## a-In-Sc-O (In:Sc = 5:1) containing an H_i defect
HSE06 hybrid DFT results
remark: a learned potential made the glass; not checked against measurements; in r2SCAN it would probably ionise first at some sites
standard deviation among sites of the lowest barrier to a single H jump between cations, q = -1: 0.34 eV

## an O vacancy holding two H in amorphous In-Zn oxide (In:Zn = 2:1)
HSE06 (relaxed in HSE06) results
remark: a learned potential made the glass; not checked against measurements; in r2SCAN it would probably ionise first at some sites
standard deviation among sites of the lowest barrier to a single H jump between cations, q = 0: 0.45 eV

## interstitial O in amorphous In-Ga oxide (In:Ga = 2:1)
r2SCAN meta-GGA results
remark: a learned potential made the glass; not checked against measurements; it may sooner change its charge at most sites; a lower hop is often missed
standard deviation over sites of the lowest single-hop barrier (charge 0, the O-O bond passes to another pair of O): 0.27 eV

## a-Ga-Sn-O (Ga:Sn = 1:1) containing an H_i defect
r2SCAN meta-GGA results
remark: a learned potential made the glass; not checked against measurements
site-to-site standard deviation of the minimum single-hop proton migration barrier to another O, q = +1: 0.22 eV

## an O vacancy in amorphous In-Ga-Zn oxide (In:Ga:Zn = 4:2:3)
HSE06 (relaxed in HSE06) results
remark: a learned potential made the glass; not checked against measurements
site-to-site standard deviation of the minimum single-hop vacancy migration barrier, q = +2: 0.28 eV

## a-In-Zn-O (In:Zn = 1:5) containing an F_i defect
HSE06 (relaxed in HSE06) results
remark: a learned potential made the glass; not checked against measurements; a lower hop is often missed; one hop doesn't show how mobile it is
site-to-site standard deviation of the lowest single-hop migration barrier of F in charge state -1: 0.43 eV

## O vacancy filled by one H in amorphous In-Hf-Zn oxide, In:Hf:Zn atomic ratio 3:1:2
HSE06 hybrid DFT results
remark: a learned potential made the glass; not checked against measurements
SD over sites of the lowest one-hop barrier from H on a metal to a hydroxyl, charge state +1: 0.28 eV
standard deviation among sites of the lowest barrier to a single H jump between cations, q = +1: 0.52 eV